DFT results

Cd5S4Se [R3m] by HSE06 → a 4.196 Å, c-axis lattice parameter 51.46 Å, density 4.883 g/cm^3, average nearest-neighbor distance 2.557 Å
orthorhombic SiGe [Pmma, no. 51], +4.5% biaxial strain in the (010) plane by r²SCAN → a 4.097 Å, cell parameter along the b axis 3.864 Å, c-axis lattice parameter 5.793 Å, density 3.647 g/cm^3, average nearest-neighbor distance 2.434 Å, minimum first-shell distance around Si 2.434 Å
tetragonal Mg6AuGa [I4/mmm, no. 139] by r²SCAN → a 4.893 Å, c-axis lattice parameter 13.36 Å, density 4.283 g/cm^3, average nearest-neighbor distance 2.909 Å
monoclinic InAlBP3 [Cm, no. 8] by PBEsol → a 12.40 Å, cell parameter along the b axis 3.656 Å, c-axis lattice parameter 5.408 Å, density 3.693 g/cm^3, average nearest-neighbor distance 2.143 Å, β (conventional cell) 115.7 degrees
tetragonal Mg2CuAlSe4 [I-42m, no. 121] by HSE06 → a 5.798 Å, c-axis lattice parameter 11.49 Å, density 3.913 g/cm^3, average nearest-neighbor distance 2.454 Å, minimum first-shell distance around Se 2.403 Å, longest Se–neighbour distance in the first coordination sphere 2.563 Å
Sc2InGaN4 [Amm2], -2.4% uniaxial strain along [100] by r²SCAN → a 3.335 Å, cell parameter along the b axis 6.847 Å, c-axis lattice parameter 9.726 Å, density 4.942 g/cm^3, average nearest-neighbor distance 2.034 Å, minimum first-shell distance around N 1.990 Å
Al4BAs3Sb2 [R3m] by r²SCAN → a 4.051 Å, c-axis lattice parameter 50.02 Å, density 4.113 g/cm^3, average nearest-neighbor distance 2.413 Å
monoclinic Hf4NbMoC6 [C2/m, no. 12] by r²SCAN → a 16.76 Å, cell parameter along the b axis 3.221 Å, c-axis lattice parameter 5.586 Å, density 11.38 g/cm^3, average nearest-neighbor distance 2.268 Å, β (conventional cell) 109.4 degrees